DFT results

Q: What does rev-vdW-DF2 give for an adlayer of CH on Sc/Si-terminated ScSi(010) (axes c < a < b) (1.16 nm² cell) (remark: not checked against measurements; the program warned about an electronic state)?
A: The mean formation energy per adsorbate (0.9 per nm², against CH4(g) and H2(g)) is 1.34 eV, the mean formation energy per adsorbate (3.4 per nm², against CH4(g) and H2(g)) is 1.38 eV, the mean formation energy per adsorbate (5.2 per nm², against CH4(g) and H2(g)) is 1.35 eV, the mean formation energy per adsorbate (6.9 per nm², against CH4(g) and H2(g)) is 1.37 eV, the mean formation energy per adsorbate (7.7 per nm², against CH4(g) and H2(g)) is 1.36 eV and the mean formation energy per adsorbate (8.6 per nm², against CH4(g) and H2(g)) is 1.41 eV.

Task: estimate the transition-state theory on r²SCAN+rVV10 result for the reaction C3H9OSi* + H2 → C3H10OSi + H* at a full inhibitor layer of (dimethylamino)trimethylsilane (bound by SiMe3(NMe2) + H* → SiC3H9* + C2H7N; 2.5 per nm²) on non-crystalline HfO2 with 6.7 surface OH groups per square nanometer (surface cell area 1.19 nm², p = 10 Pa) (remark: this method missed its lab check on layers' densities and losses; one patch of a glass that a learned potential made).
Answer: log10 of the net rate per site in s⁻¹, ignoring competing reactions (150 °C) -16.9, log10 of the net rate per site in s⁻¹, ignoring competing reactions (250 °C) -13.2, log10 of the net rate per site in s⁻¹, ignoring competing reactions (350 °C) -10.8 and log10 of the net rate per site in s⁻¹, ignoring competing reactions (450 °C) -9.0

Task: estimate the r²SCAN+rVV10 result for a surface O atom (bonded to 3 Al, and to Si of the adsorbate; 0.1 Å below the adsorbate-free surface's top heavy atom; one of 3 alike) beside reacted SiF2 (split into Si (on O) and 2 × F (on Al)) on clean α-Al2O3(0001) (adsorbed at a surface density of 0.73 × 10¹⁴ per cm²) (remark: other products may be lower).
Answer: shortest bond length O-Al 1.88 Å, longest bond length O-Al 2.11 Å and bond length O-Si (to the adsorbate) 1.81 Å

Task: estimate the optB88-vdW//rev-vdW-DF2 result for CCHCHC* → CCHCC* + H* on Rh(211) (remark: not checked against measurements).
Answer: reaction energy (each species adsorbed separately) 0.70 eV

Q: What does HSE06 give for a substitutional Nb impurity at the Si site (NbSi) in α-silicon nitride (6c site, 4-fold coordinated by nitrogen, average site–N distance 1.74 Å)?
A: The distance from the Nb atom to its nearest neighbour, N (charge -3) is 2.00 Å and the displacement of the Nb atom from the lattice site (charge -3) is 0.37 Å.

Q: What does r²SCAN-D4//ωB97X-D3(BJ) give for the gas-phase dissociative ionization e⁻ + SiCl3(dmae) → SiCl2(dmae) + Cl⁺ + 2 e⁻ (dmae: 2-dimethylaminoethoxo) (remark: not checked against measurements)?
A: The thermochemical threshold energy at 0 K is 17.39 eV.

Task: estimate the r²SCAN-D4/SMD//B3LYP-D4 result for the cleavage of the Zr–O bond by HF in water for the Zr(OH)3-OZr(OH)3 cluster model of ZrO2 (3 extra explicit H2O, [etchant] = 1 M, incoming ligand coordinates to the metal first) (remark: this method missed its lab check; the metal has fewer neighbors than in many solids, so may react far more easily than its film; the metal may hold too few waters; ωB97M-V's barriers on metals are below measured ones; forms with a further bridge, which can be much lower, were left out).
Answer: Gibbs energy barrier at 25 °C (largest rise from the reactants or any minimum reached first) 47.5 kJ/mol and log10 of the Eyring rate per bond in s⁻¹ (25 °C, 1 mol/L of etchant) 4.5

Task: estimate the PBE0-D3(BJ)//ωB97X-D3(BJ) result for the gas-phase dissociative electron attachment e⁻ + SiMe2Br → SiMeBr + CH3⁻ (remark: not checked against measurements).
Answer: thermochemical threshold energy at 0 K 2.60 eV

Task: estimate the r²SCAN+rVV10 result for strontium-doped TiO2 anatase with interstitial hydrogen (1 Sr in place of Ti and 2 H_int in 16 formula units) (space group C2, fully optimized lattice, most stable atomic arrangement found) (remark: not checked against measurements).
Answer: shortest lattice constant 3.767 Å, middle lattice constant 3.767 Å, longest lattice constant 10.063 Å, volume per formula unit 35.71 Å³ and largest displacement from an ideal site 0.87 Å

Task: estimate the HSE06 result for a native Si interstitial (Si_i) in 4H-silicon carbide (4H polytype, charge +3, spin 1/2, about C3v symmetry, nucleus: C with 4 Si at 1.87 to 1.90 Å, 4.7 Å from the atom with the most spin, mean of 3 alike) (remark: this charge is never the stable one).
Answer: isotropic ¹³C hyperfine coupling a 6.14 MHz, axial ¹³C hyperfine coupling b (A∥ = a + 2b) 0.78 MHz, net spin on the atom (in its Voronoi cell) 0.008 electrons, net s spin on the atom (in its PAW sphere) 0.001 electrons and net p spin on the atom (in its PAW sphere) 0.004 electrons

Q: What does RPBE//rev-vdW-DF2 give for SiBr(ads) + H(ads) → HBr(ads) + Si(ads) on Si-terminated TaSi2(10-12) (remark: the surface itself rearranges; an earlier saddle may be higher)?
A: The activation barrier from the separately adsorbed reactants is 1.74 eV.

Task: estimate the B2GP-PLYP-D3(BJ)//ωB97X-D3(BJ) result for gaseous BCl(NMe2)2 (name: chlorobis(dimethylamino)borane) (remark: not checked against measurements).
Answer: adiabatic ionization energy 7.92 eV

Task: estimate the LDA result for a 3-layer stack of H-MoTe2 in AbA BcB AbA stacking (sites lettered from the bottom, anions in capitals) (remark: not checked against measurements).
Answer: spacing between the facing atomic planes of layers 1 and 2 (from the bottom) 3.332 Å and spacing between the facing atomic planes of layers 2 and 3 (from the bottom) 3.332 Å

Q: What does r²SCAN + Boltzmann transport give for Pmmn Cu3Al(100) with 16.3 O atoms per nm², deposited at random and annealed (mean of 2 samples, 92 Å² surface cell, with the a axis shorter than b) (remark: this method missed its lab check on pure metals)?
A: The diffuseness 1 - p of electron scattering (share of drift momentum lost, 0 if specular) is 0.772, the added resistivity times thickness per surface of a thick film (averaged over current directions) is 12.91 μΩ cm nm, the added resistivity times thickness per surface of a thick film (current along [001]) is 12.30 μΩ cm nm and the added resistivity times thickness per surface of a thick film (current along [010]) is 13.53 μΩ cm nm.

Q: What does rev-vdW-DF2//r²SCAN+rVV10 give for the reaction C4H10O3P* + H2 → BuPO3H2 + H* at a full inhibitor layer of butylphosphonic acid (bound by BuPO3H2 → PC4H10O3* + ½ H2; 5.4 per nm²) on pristine Cu(111) (simulation cell cross-section 1.48 nm²) (remark: r2SCAN+rVV10 missed its lab check on layers' densities and losses; includes a rearrangement of the surface; other bonds change too; the saddle may be that of another motion; the top comes before the co-reactant splits)?
A: The activation barrier (from the adsorbed state) is 1.00 eV.

Task: estimate the scalar-relativistic Hartree-Fock result for a two-atom system of uncharged Zn and Tc in free space (unrestricted formalism, lowest electronic state obtained) (remark: unlike r2SCAN's).
Answer: net number of unpaired spins (0.6 Å apart) 3, net number of unpaired spins (0.7 Å apart) 3, net number of unpaired spins (0.8 Å apart) 3, net number of unpaired spins (0.9 Å apart) 3, net number of unpaired spins (1.4 Å apart) 3 and net number of unpaired spins (1.8 Å apart) 5

Task: estimate the PBEsol result for full-Heusler Ga2RhLi (remark: not checked against measurements).
Answer: product ρλ of resistivity and mean free path (constant mean free path) 7.98 ×10⁻¹⁶ Ω m²

Task: estimate the r2SCAN result for layered hexagonal (held flat) AlN with Mg on 4.17% of the cation sites and Si on 4.17% of the cation sites (stress-free, one quasi-random Al44Mg2Si2N48 cell) (remark: not checked against measurements).
Answer: lattice constant a 3.295 Å and lattice constant c 4.141 Å

Task: estimate the PBEsol ΔSCF on r²SCAN+rVV10 geometries result for a C atom (bonded to H and 2 C, and to Ir of the surface) of intact adsorbed hexafluoroacetylacetone (enol) on bare Ir(111) (coverage 0.98 per nm²) (remark: not checked against measurements).
Answer: core-level C 1s binding-energy shift (relative to C bonded to H and 2 C in gaseous Hhfac, after adding the adsorbate-free surface's work function) -1.68 eV

Q: What does r²SCAN+rVV10 give for a supported Rh cluster (6 atoms) on clean TiO2(110) in the rutile structure (lowest-energy isomer identified, without surface reaction) (remark: this method missed its lab check; the program warned about an electronic state; depends on the slab's thickness)?
A: The energy to detach one atom as an isolated adatom is 1.36 eV.

Q: What does scalar-relativistic ωB97M-V give for a two-atom system of uncharged P and Ge in free space (lowest state found, referenced to the free atoms) (remark: not checked against measurements)?
A: The interaction energy (0.5 Å apart) is 952.7 eV, the interaction energy (0.6 Å apart) is 537.4 eV, the interaction energy (0.7 Å apart) is 304.0 eV, the interaction energy (0.8 Å apart) is 180.8 eV, the interaction energy (0.9 Å apart) is 113.1 eV and the interaction energy (1 Å apart) is 73.16 eV.

Task: estimate the LAK on r²SCAN geometries result for InAs (F-43m) with O on 6.25% of the As sites (1.1×10²¹ cm⁻³) (periodic array of neutral dopants, at the undoped r2SCAN+rVV10 lattice, no spin-orbit coupling) (remark: not checked against measurements; its carriers are neither clearly free nor bound; the conduction band edge is ill-defined).
Answer: shift on doping of the lowest level into which the conduction band edge splits -0.877 eV, spectral weight of the lowest level into which the conduction band edge splits 67 %, shift on doping of the second-lowest level into which the conduction band edge splits 1.287 eV and spectral weight of the second-lowest level into which the conduction band edge splits 26 %

Q: What does B2GP-PLYP-D3(BJ)//ωB97X-D3(BJ) give for the gas-phase ion-pair formation e⁻ + IrCp(CO)(py) → Ir(CO)(py)⁺ + Cp⁻ + e⁻ (py: pyridine) (remark: not checked against measurements)?
A: The thermochemical threshold energy at 0 K is 8.73 eV.

Q: What does transition-state theory on rev-vdW-DF2//r²SCAN+rVV10 give for the reaction C2H5O* → C2H4O + H* at a full inhibitor layer of ethanol (bound by EtOH → C2H5O* + ½ H2; 4.2 per nm²) on pristine Pt(111) (simulation cell cross-section 1.67 nm²) (remark: r2SCAN+rVV10 missed its lab check on layers' densities and losses; other bonds change too; the loss may only thin the layer)?
A: The log10 of the net rate per site in s⁻¹, ignoring competing reactions (150 °C) is 3.1, the log10 of the net rate per site in s⁻¹, ignoring competing reactions (250 °C) is 5.9, the log10 of the net rate per site in s⁻¹, ignoring competing reactions (350 °C) is 7.3 and the log10 of the net rate per site in s⁻¹, ignoring competing reactions (450 °C) is 8.3.

Q: What does r2SCAN give for an O atom (neighbours Zn at 1.89 Å (which has 3 O), Zn at 1.99 Å (4 O), Zn at 2.09 Å (4 O), In at 2.17 Å (5 O); 2.84 Å from the defect) at an O vacancy holding one H (charge +1; as H on metal; the missing O was bonded to 1 In, 1 Ga and 1 Zn; nearest metals Ga at 1.8 Å, In at 2.1 Å, Zn at 2.4 Å, In at 3.2 Å and Zn at 3.3 Å) in amorphous phase of In-Ga-Zn-O with 4:2:3 cation stoichiometry (remark: not checked against measurements; a learned potential made the glass; without the cell's charged background, about 0.2 eV higher per unit of positive charge; with the core hole its sign may differ)?
A: The initial-state O 1s binding-energy shift (relative to its element's mean in the defect-free film) is 0.23 eV and the initial-state O 1s binding-energy shift (relative to the same atom without the defect) is 0.38 eV.

Task: estimate the optB88-vdW//rev-vdW-DF2 result for SiH2N(CH3)2 adsorbed on Si-terminated PtSi(011) (axes b < a < c) (remark: the same calculation in rev-vdW-DF2 missed its lab check).
Answer: formation energy (against CH4(g), NH3(g), SiH4(g) and H2(g)) -0.22 eV

Task: estimate the ωB97M-V//r²SCAN+rVV10 result for atomic O adsorbed on fluorinated rutile SnO2(110), with 4.7 terminal F and 4.7 bridging F per nm² (coverage 0.78 per nm²) (remark: not checked against measurements; depends on the slab's thickness).
Answer: adsorption energy (negative if bound) -0.55 eV and adsorption energy (against half a free O2 molecule) 2.13 eV

Task: estimate the binary-encounter-Bethe (BEB) theory on Hartree-Fock orbitals with an ωB97M-V threshold result for gaseous GaMe(NCO) (name: (isocyanato)(methyl)gallium) (remark: not checked against measurements).
Answer: total electron-impact ionization cross section at 70 eV 9.79 Å², total electron-impact ionization cross section at 100 eV 9.78 Å², total electron-impact ionization cross section at 200 eV 8.16 Å², total electron-impact ionization cross section at 500 eV 5.11 Å² and total electron-impact ionization cross section at 1000 eV 3.22 Å²

Q: What does scalar-relativistic CCSD(T) give for a two-atom system of uncharged Ca and Lu in free space (head-on approach along the lowest potential curve found, at the stated c.m. energy) (remark: not checked against measurements)?
A: The distance of closest approach (at 10 eV) is 1.733 Å, the distance of closest approach (at 30 eV) is 1.403 Å, the distance of closest approach (at 100 eV) is 1.081 Å, the distance of closest approach (at 300 eV) is 0.835 Å and the distance of closest approach (at 1000 eV) is 0.601 Å.

Q: What does PBEsol on rescaled r²SCAN geometries (VASP) give for Sb substituting for As at an extrinsic stacking fault (ESF) on (111) in gallium arsenide (space group #216) (charge state 0, relative to its bulk site) (remark: not checked against measurements)?
A: The site energy (1.2 Å from the fault's middle towards the cation face, in cubic stacking) is -0.009 eV and the site energy (2.0 Å from the fault's middle towards the anion face, in hexagonal stacking) is -0.015 eV.

Task: estimate the harmonic transition-state theory on r²SCAN+rVV10//rev-vdW-DF2 result for CO2* → CO* + O* on Ru(0001) at a CO precoverage of 5.9 nm⁻² (cell cross-section 1.02 nm^2) (remark: the same calculation in rev-vdW-DF2 missed its lab check on clean surfaces' barriers).
Answer: log10 of the forward rate constant in s⁻¹ (200 °C) 9.1, log10 of the forward rate constant in s⁻¹ (300 °C) 9.9, log10 of the forward rate constant in s⁻¹ (400 °C) 10.4 and log10 of the backward rate constant in s⁻¹ (300 °C, per site at unit coverages) -1.7

Task: estimate the scalar-relativistic Hartree-Fock result for a two-atom system of uncharged S and Pd in free space (unrestricted formalism, lowest electronic state obtained) (remark: unlike r2SCAN's).
Answer: net number of unpaired spins (0.8 Å apart) 2